Calculated properties

With r2SCAN, we obtain for K3RbGe2As4 (#8) (uniaxial [100] strain of +1%) an E_strain of 0.306 meV per atom and an applied uniaxial stress (σ > 0 for tension) of 0.312 GPa.
Calculations on AlBN2 (#160) with r2SCAN yield a min. optical phonon freq. at Γ (imag. as negative) of 317.3 cm⁻¹, a directionally averaged lattice thermal conductivity κL at 300 K of 23.60 W/(m K), an in-plane (⊥ c) lattice thermal conductivity at 300 K of 18.22 W/(m K) and an orientation-averaged phonon thermal conductivity at 300 K for isotopically pure material of 23.82 W/(m K).
With WC, we obtain for SnGe2Si2 (#8) (remark: doubtful: the gap is so narrow that the bands may be crossed or inverted) a calculated VBM–CBM gap of 0.04 eV.
Calculations on Ga3SbNAs3 (#38) with PBEsol yield a min. optical phonon freq. at Γ (imag. as negative) of 37.11 cm⁻¹.
Experiment gives PtSn (P63/mmc) a = 4.111, c = 5.446 Å (niggliite) and a density of 13.18 g/cm³ (niggliite, nickeline group). With r2SCAN, we obtain for NiAs-type PtSn (P63/mmc) a unit-cell parameter a of 4.142 Å, a unit cell dimension c of 5.465 Å, a D_calc of 12.84 g/cc, an average nearest-neighbor distance ⟨dNN⟩ of 2.743 Å and a mean interatomic distance between tin and its 6 nearest neighbouring atoms of 2.754 Å.
Calculations on Mo6SnPt (#200) with PET-OMAD-S (machine-learned potential) yield a Voigt–Reuss–Hill shear modulus of 116.2 GPa, a Hill Young's modulus EH of 301.3 GPa, a highest zone-center phonon frequency of the computed cell of 255.8 cm⁻¹, a mixing energy relative to Mo3Sn and Mo3Pt in the Pm-3n structure of -18.26 meV per atom, a ν (Hill average) of 0.297 and an isotropic aggregate VP of 5.841 km/s.
With r2SCAN+SOC, we obtain for Zr3VC4 (#65) a DOS within ~0.2 eV of EF of 0.330 states/eV per atom.
With HSE06, we obtain for NbPdPt (#44) (in the NbCoPd lattice) (remark: doubtful: differences from other cells or methods may come from unequal k-meshes, smearings or other settings; without LO-TO splitting) a highest optical phonon frequency at Γ of 229 cm⁻¹.